Computed values

Cs2AgScCl6 (Fm-3m) / HSE06 / calculated band gap 4.89 eV
Cs2VOF5 (I4mm), gap: HSE06, wavelength: 228, thickness: 500 / r²SCAN / calculated Kane energy of the transition across the least direct gap 0.00 eV
CaTa2O6 (P-31m) / HSE06, on the structure from r²SCAN / electronic permittivity in HSE06 3.74
Nb6CdSb (Pm-3) / PBEsol, harmonic / lowest optical phonon at Γ (negative if imaginary) by PBEsol 93 cm⁻¹ / highest phonon at Γ without the LO shift by PBEsol 228 cm⁻¹ / lowest phonon among the waves that double the cell (negative if imaginary) by PBEsol -26 cm⁻¹ / most imaginary phonon (negative, or 0 if there is none) by PBEsol -26 cm⁻¹ / top of the phonon spectrum by PBEsol 228 cm⁻¹